compound & space group & functional & K_0 [GPa] \\
\hline
Bi3 Ca2 F20 K3 Sr2 & Cmmm & DFT (r2SCAN) & 72 \\
Au3 Li2 & P4/m & DFT (LDA) & 107 \\
Ni1 Ta1 Te2 & Pmna & DFT (r2SCAN) & 32 \\
Cu1 N12 Na11 O12 Si12 & P1 & r²SCAN+rVV10 & 111 \\
Ga1 La1 Ni1 & P2_1/c & DFT (r2SCAN) & 65 \\
N7 Sc5 Ti4 & R-3m & DFT (r2SCAN) & 199 \\
La5 N1 Se4 & C2/m & DFT (r2SCAN) & 75 \\
Ag3 P6 Sn5 & I-42m & DFT (r2SCAN) & 56 \\